First-principles data

crystal & symmetry & functional & result \\
\hline
SrCu3Au2 & P6/mmm & r2SCAN meta-GGA & ħω_p (intraband, unscreened) 5.98 eV; minimum Drude plasma frequency over polarization directions 4.72 eV; Q$_{LSP}$ (−ε′/ε″) at 633 nm 0.81; absorptance averaged over the solar spectrum in the opaque limit 31 %; visible transmittance T$_{vis}$ at a film thickness of 10 nm 39 %; width of the photon-energy range with hyperbolic dispersion 0.00 eV \\
C$_{11}$H$_5$N$_3$O$_4$ & P-1, #2 & r2SCAN+rVV10 & energy offset between the first and second valence bands 0.03 eV \\